At the rev-vdW-DF2 level, WBr adsorbed on W(110) (remark: some starts fell apart, so it may be short-lived) shows a shortest bond from adsorbate W to surface W of 2.51 Å and a W-Br bond length within the adsorbate of 2.44 Å.